- the product complex of the gas-phase ligand exchange WOCl4 + Al(CH3)3 → WO(CH3)Cl3 + Al(CH3)2Cl, singlet: ωB97X-D3(BJ) entropy with respect to the infinitely separated reactants (298 K, 1 bar) -175.5 J/(mol K), length of the additional Cl-Al bond between the two reactants 2.33 angstrom, Mayer bond index of the additional Cl–Al bond joining the two reactants 0.56, net charge of the first reactant fragment from Hirshfeld population analysis 0.03 e
- pre-reactive complex for the oxidative addition reaction RhCl(CO)2 + SiH2Cl2 → RhH(SiHCl2)Cl(CO)2 in the gas phase, multiplicity = 1: ωB97X-D3(BJ) entropy with respect to the infinitely separated reactants (298 K, 1 bar) -169.6 J/(mol K), length of the additional Rh-Cl bond between the two reactants 2.43 angstrom, Mayer bond index of the additional Rh–Cl bond joining the two reactants 0.40, length of the additional Cl-Si bond between the two reactants 2.85 angstrom, Mayer bond index of the additional Cl–Si bond joining the two reactants 0.23, net charge of the first reactant fragment from Hirshfeld population analysis -0.07 e
- intermediate local minimum on the PES of the gas-phase insertion MoOCl3 + SiH2 → MoO(SiH2Cl)Cl2, doublet, with both the old and the new bonds: ωB97X-D3(BJ) entropy with respect to the infinitely separated reactants (298 K, 1 bar) -164.0 J/(mol K), net charge of the first reactant fragment from Hirshfeld population analysis -0.16 e, net spin population (α − β) on the first reactant moiety 0.98
- exit-channel complex of the protolysis Pt(CH2CHCH2)2(g) + HCl(g) → Pt(CH2CHCH2)Cl(g) + CH3CHCH2(g), multiplicity = 1: ωB97X-D3(BJ) entropy with respect to the infinitely separated reactants (298 K, 1 bar) -123.4 J/(mol K), net charge of the first reactant fragment from Hirshfeld population analysis 0.33 e
- an intermediate of the gas-phase ligand exchange Pt(MeCp)(CH3)3 + Al(CH3)3 → Pt(CH3)4 + Al(MeCp)(CH3)2, singlet, with both the old and the new bonds: ωB97X-D3(BJ) entropy with respect to the infinitely separated reactants (298 K, 1 bar) -226.3 J/(mol K), length of the additional Pt-Al bond between the two reactants 2.48 angstrom, Mayer bond index of the additional Pt–Al bond joining the two reactants 0.24, length of the additional Pt-C bond between the two reactants 2.36 angstrom, Mayer bond index of the additional Pt–C bond joining the two reactants 0.35, net charge of the first reactant fragment from Hirshfeld population analysis 0.05 e
- reactant complex of the gas-phase oxidative addition Rh(acac)(CO) + SiH2Cl2 → RhH(SiHCl2)(acac)(CO), singlet; acac: acetylacetonate: ωB97X-D3(BJ) entropy with respect to the infinitely separated reactants (298 K, 1 bar) -171.2 J/(mol K), length of the additional Rh-Cl bond between the two reactants 2.35 angstrom, Mayer bond index of the additional Rh–Cl bond joining the two reactants 0.49, length of the additional O-Si bond between the two reactants 2.25 angstrom, Mayer bond index of the additional O–Si bond joining the two reactants 0.22, net charge of the first reactant fragment from Hirshfeld population analysis 0.00 e
- intermediate of the gas-phase ligand exchange Cu(iPr-amd) + SiH3N(CH3)2 → Cu(N(CH3)2) + SiH3N(C(CH3)(NCH(CH3)2))(CH(CH3)2), singlet, with both the old and the new bonds; iPr-amd: N,N'-diisopropylacetamidinate: ωB97X-D3(BJ) entropy with respect to the infinitely separated reactants (298 K, 1 bar) -222.9 J/(mol K), length of the additional Cu-Si bond between the two reactants 2.35 angstrom, Mayer bond index of the additional Cu–Si bond joining the two reactants 0.19, net charge of the first reactant fragment from Hirshfeld population analysis 0.30 e
- gas-phase MoO2F2 + Al(CH3)2Cl ligand-exchange product complex before dissociation into MoO2ClF and Al(CH3)2F, multiplicity = 1: ωB97X-D3(BJ) entropy with respect to the infinitely separated reactants (298 K, 1 bar) -179.9 J/(mol K), length of the additional O-Al bond between the two reactants 1.96 angstrom, Mayer bond index of the additional O–Al bond joining the two reactants 0.48, net charge of the first reactant fragment from Hirshfeld population analysis -0.02 e
- the reactant complex of the gas-phase ligand exchange TiCpCl3 + AlH3 → TiHCpCl2 + AlH2Cl, singlet: ωB97X-D3(BJ) entropy with respect to the infinitely separated reactants (298 K, 1 bar) -150.4 J/(mol K), net charge of the first reactant fragment from Hirshfeld population analysis 0.27 e
- the reactant complex of the gas-phase reaction Hf(CH3O)3Cp + Si(NH2)4 → Hf(NHSi(NH2)3)(CH3O)3 + CpH, singlet; second reactant: a molecular model of an amino group; surface modeled: silicon nitride: ωB97X-D3(BJ) entropy with respect to the infinitely separated reactants (298 K, 1 bar) -195.2 J/(mol K), net charge of the first reactant fragment from Hirshfeld population analysis -0.15 e
- encounter complex for gas-phase conversion of IrF6 and AlH3 into IrHF5 and AlH2F by ligand exchange, S = 3/2: ωB97X-D3(BJ) (remark: a structure keeps a stray imaginary mode) entropy with respect to the infinitely separated reactants (298 K, 1 bar) -117.7 J/(mol K), length of the additional F-Al bond between the two reactants 1.87 angstrom, Mayer bond index of the additional F–Al bond joining the two reactants 0.57, net charge of the first reactant fragment from Hirshfeld population analysis -0.18 e, net spin population (α − β) on the first reactant moiety 2.03
- HfCl4···Si(OH)(NH2)3 reactant complex leading to Hf(OSi(NH2)3)Cl3 and HCl in the gas phase, singlet; second reactant: a molecular model of a silanol on nitride; surface modeled: silicon nitride: ωB97X-D3(BJ) entropy with respect to the infinitely separated reactants (298 K, 1 bar) -180.8 J/(mol K), length of the additional Hf-N bond between the two reactants 2.36 angstrom, Mayer bond index of the additional Hf–N bond joining the two reactants 0.44, net charge of the first reactant fragment from Hirshfeld population analysis -0.43 e
- reactant complex (Ru(C6H6) + Si(OH)4 → RuH(OSi(OH)3)(C6H6), gas phase), triplet; second reactant: a molecular model of a silanol, in a model with no Si-H; surface modeled: silica: ωB97X-D3(BJ) (ωB97X-V for some structures) entropy with respect to the infinitely separated reactants (298 K, 1 bar) -155.5 J/(mol K)
- pre-reactive complex for the oxidative addition reaction RhCl3 + NH3 → RhH(NH2)Cl3 in the gas phase, multiplicity = 1: ωB97X-D3(BJ) (remark: a ground state's spin is unsure) entropy with respect to the infinitely separated reactants (298 K, 1 bar) -143.5 J/(mol K)
- intermediate of the gas-phase reaction HfI4 + HOSiH2OSiH2OH → Hf(OSiH2OSiH2OH)I3 + HI, singlet, whose only reacting bonds are the old Hf-I and the old H-O and the new Hf-O and the new H-O; path: proton relay through the neighboring OH; second reactant: a molecular model of a pair of neighbouring silanols; surface modeled: silica: ωB97X-D3(BJ) entropy with respect to the infinitely separated reactants (298 K, 1 bar) -191.4 J/(mol K), length of the additional I-H bond between the two reactants 2.29 angstrom, Mayer bond index of the additional I–H bond joining the two reactants 0.27, net charge of the first reactant fragment from Hirshfeld population analysis -0.21 e
- reactant complex of the gas-phase abstraction Pt(MeCp)(CH3)3 + NH2 → Pt(MeCp)(CH2)(CH3)2 + NH3, 2S+1 = 2: ωB97X-D3(BJ) entropy with respect to the infinitely separated reactants (298 K, 1 bar) -124.6 J/(mol K), net charge of the first reactant fragment from Hirshfeld population analysis 0.00 e, net spin population (α − β) on the first reactant moiety 0.02
- reactant complex of the gas-phase ligand exchange Ni(CH2CHCH2)Cp + AlCl3 → NiCpCl + Al(CH2CHCH2)Cl2, multiplicity = 1: ωB97X-D3(BJ) (remark: spin-contaminated) entropy with respect to the infinitely separated reactants (298 K, 1 bar) -182.2 J/(mol K), length of the additional Ni-Al bond between the two reactants 2.62 angstrom, Mayer bond index of the additional Ni–Al bond joining the two reactants 0.24, length of the additional C-Al bond between the two reactants 2.67 angstrom, net charge of the first reactant fragment from Hirshfeld population analysis 0.34 e
- product complex of the gas-phase reaction Al(CH3CH(CH3)O)(CH3)2 + Si(OH)(CH3)(OSiH3)2 → Al(OSi(CH3)(OSiH3)2)(CH3)2 + CH3CH(CH3)OH, singlet; second reactant: a molecular model of a silanol beside a methyl; surface modeled: a low-k organosilicate: ωB97X-D3(BJ) entropy with respect to the infinitely separated reactants (298 K, 1 bar) -231.6 J/(mol K), net charge of the first reactant fragment from Hirshfeld population analysis 0.12 e
- encounter complex for gas-phase conversion of RhCl(CO)2 and SiH(CH3)3 into RhH(CO)2 and SiCl(CH3)3 by ligand exchange, multiplicity = 1: ωB97X-D3(BJ) entropy with respect to the infinitely separated reactants (298 K, 1 bar) -163.5 J/(mol K), length of the additional Rh-Si bond between the two reactants 2.66 angstrom, Mayer bond index of the additional Rh–Si bond joining the two reactants 0.34, net charge of the first reactant fragment from Hirshfeld population analysis -0.12 e
- encounter complex for gas-phase conversion of Al(CH3)2Cl and AlI3 into Al(CH3)ClI and Al(CH3)I2 by ligand exchange, multiplicity = 1: ωB97X-D3(BJ) entropy with respect to the infinitely separated reactants (298 K, 1 bar) -174.3 J/(mol K), length of the additional Cl-Al bond between the two reactants 2.24 angstrom, Mayer bond index of the additional Cl–Al bond joining the two reactants 0.74, net charge of the first reactant fragment from Hirshfeld population analysis 0.03 e
- intermediate of the gas-phase oxidative addition MoCp(CO)(NO) + H2 → MoH2Cp(CO)(NO), spin multiplicity 1, containing both the breaking and the forming bonds: ωB97X-D3(BJ) (ωB97X-V for some structures) entropy with respect to the infinitely separated reactants (298 K, 1 bar) -119.9 J/(mol K)
- reactant complex of the gas-phase ligand exchange Al(CH3CH(CH3)O)(CH3)2 + SiH3N(CH3)2 → Al(CH3CH(CH3)O)(N(CH3)2)(CH3) + SiH3CH3, multiplicity = 1: ωB97X-D3(BJ) entropy with respect to the infinitely separated reactants (298 K, 1 bar) -223.3 J/(mol K), length of the additional O-Si bond between the two reactants 2.01 angstrom, Mayer bond index of the additional O–Si bond joining the two reactants 0.46, net charge of the first reactant fragment from Hirshfeld population analysis -0.06 e
- reaction intermediate of IrF6 + SiH(CH3)3 → IrHF5 + SiF(CH3)3 (ligand exchange, gas phase), quartet, whose only reacting bonds are the old Ir-F and the new Si-F: ωB97X-D3(BJ) entropy with respect to the infinitely separated reactants (298 K, 1 bar) -85.4 J/(mol K), net charge of the first reactant fragment from Hirshfeld population analysis -0.35 e, net spin population (α − β) on the first reactant moiety 2.00
- reactant complex of the gas-phase abstraction Ru(cymene)(tmm) + H → Ru(cyclo[C(CH(CH2)(CH3))CHCHC(CH3)CHCH])(tmm) + H2, doublet; cymene: p-cymene, tmm: trimethylenemethane: ωB97X-D3(BJ) entropy with respect to the infinitely separated reactants (298 K, 1 bar) -66.1 J/(mol K), net charge of the first reactant fragment from Hirshfeld population analysis -0.02 e, net spin population (α − β) on the first reactant moiety 0.03
- gas-phase Nb(CH3)3Cl2 + Al(CH3)3 ligand-exchange product complex before dissociation into Nb(CH3)4Cl and Al(CH3)2Cl, multiplicity = 1: ωB97X-D3(BJ) entropy with respect to the infinitely separated reactants (298 K, 1 bar) -195.4 J/(mol K), length of the additional Cl-Al bond between the two reactants 2.27 angstrom, Mayer bond index of the additional Cl–Al bond joining the two reactants 0.63, net charge of the first reactant fragment from Hirshfeld population analysis 0.11 e
- reactant complex of the gas-phase ligand exchange Ti(CH3)2Cp2 + AlH3 → TiH(CH3)Cp2 + AlH2(CH3), multiplicity = 1: ωB97X-D3(BJ) entropy with respect to the infinitely separated reactants (298 K, 1 bar) -133.8 J/(mol K), net charge of the first reactant fragment from Hirshfeld population analysis 0.28 e
- the product complex of the gas-phase ligand exchange GaF3 + BH3 → GaHF2 + BH2F, singlet: ωB97X-D3(BJ) entropy with respect to the infinitely separated reactants (298 K, 1 bar) -142.4 J/(mol K), length of the additional F-B bond between the two reactants 1.54 angstrom, Mayer bond index of the additional F–B bond joining the two reactants 0.63, net charge of the first reactant fragment from Hirshfeld population analysis 0.09 e
- the reactant complex of the gas-phase reaction MoO2Br2 + Si(NH2)4 → MoO(OSi(NH2)3)(NH2)Br2, singlet; second reactant: a molecular model of an amino group; surface modeled: silicon nitride: ωB97X-D3(BJ) entropy with respect to the infinitely separated reactants (298 K, 1 bar) -186.9 J/(mol K), length of the additional Mo-N bond between the two reactants 2.39 angstrom, Mayer bond index of the additional Mo–N bond joining the two reactants 0.34, net charge of the first reactant fragment from Hirshfeld population analysis -0.29 e
- reactant complex of the gas-phase reaction HfCpCl3 + Si(OSiH3)3 → HfCpCl2 + SiCl(OSiH3)3, doublet; second reactant: a molecular model of an E′ centre, which is a threefold Si with an unpaired electron; surface modeled: silica: ωB97X-D3(BJ) entropy with respect to the infinitely separated reactants (298 K, 1 bar) -237.3 J/(mol K), length of the additional Hf-Si bond between the two reactants 2.94 angstrom, Mayer bond index of the additional Hf–Si bond joining the two reactants 0.40, net charge of the first reactant fragment from Hirshfeld population analysis 0.05 e, net spin population (α − β) on the first reactant moiety 0.45
- reaction intermediate of MoO2Cl2 + AlH3 → MoH(O)2Cl + AlH2Cl (ligand exchange, gas phase), spin multiplicity 1, containing both the breaking and the forming bonds: ωB97X-D3(BJ) entropy with respect to the infinitely separated reactants (298 K, 1 bar) -144.8 J/(mol K), length of the additional Mo-Al bond between the two reactants 3.07 angstrom, Mayer bond index of the additional Mo–Al bond joining the two reactants 0.22, net charge of the first reactant fragment from Hirshfeld population analysis 0.00 e
- an intermediate of the gas-phase ligand exchange CuCl + Al(C2H5)3 → Cu(C2H5) + Al(C2H5)2Cl, singlet, with both the old and the new bonds: ωB97X-D3(BJ) entropy with respect to the infinitely separated reactants (298 K, 1 bar) -163.1 J/(mol K), length of the additional Cu-Al bond between the two reactants 2.36 angstrom, Mayer bond index of the additional Cu–Al bond joining the two reactants 0.24, net charge of the first reactant fragment from Hirshfeld population analysis 0.16 e
- reactant complex of the gas-phase protolysis WH2Cp2 + HCOOH → WH(HCOO)Cp2 + H2, multiplicity = 1: ωB97X-D3(BJ) entropy with respect to the infinitely separated reactants (298 K, 1 bar) -151.0 J/(mol K), net charge of the first reactant fragment from Hirshfeld population analysis 0.08 e